Calculated properties

BLYP run on (110)-oriented L10 PdFe surface [P4/mmm, No. 123], thickness t = 7.6 Å finished: DOS within ~0.2 eV of E_F = 0.962 states/eV per atom, spin polarization near the Fermi level = -69.43 %, largest local spin magnetic moment μ_spin = 3.149 Bohr magnetons